Calculated properties

[PBEsol] Al6Co5 (Immm): E_f = -0.56 eV/atom
[vdW-DF2] Se5Y6Zn (C2/m) (remark: doubtful: it includes the strain energy of another functional's geometry): E_f = -1.53 eV/atom
[r2SCAN] barium yttrium tantalate (I4/m): E_f = -3.52 eV/atom
[mBEEF] Br6K2SnSr (R3) (remark: doubtful: it includes the strain energy of another functional's geometry): E_f = -1.83 eV/atom
[r²SCAN+D3(BJ)] In4Sc4Y5 (I4/m): E_f = -0.45 eV/atom
[PET-MAD-S 1.6 (machine-learned potential)] Cl2F12KRb (R-3): E_f = -1.29 eV/atom
[SevenNet-0 (machine-learned potential)] Sr5Bi2O2 (P4/mmm): E_f = -1.73 eV/atom
[PET-OMat-S (machine-learned potential)] Cu2InPd8 (C2/m): E_f = -0.22 eV/atom